{"compound": "hexagonal lanthanum(III) oxide", "system": "Al_La-Ge_La, charge 0, spin 1/2, about C1 symmetry, nucleus: La with 7 O at 2.38 to 2.80 Å, 5.42 Å from the atom with the most spin", "method": "r2SCAN on HSE06 geometries", "remark": "this charge is never the stable one; the isotropic part lacks core polarization", "¹³⁹La isotropic hyperfine coupling constant [MHz]": 21.5, "anisotropic HF constant b of ¹³⁹La (defined by A∥ = a + 2b) [MHz]": 2.77}